4H-carborundum, vanadium replacing Si adjacent to Mg replacing Si, 4H polytype, charge -1, on the Si site with 4 C at 1.88 to 1.89 Å and the Si site with 4 C at 1.89 to 1.90 Å, atom: V with 4 C at 1.82 to 1.96 Å, part of the defect by r2SCAN ΔSCF (remark: such values missed their lab check, which had only other elements) → initial-state term of the V 2p core-level shift with respect to vanadium (V, not a vacancy) on an Si site at charge +1 -1.17 eV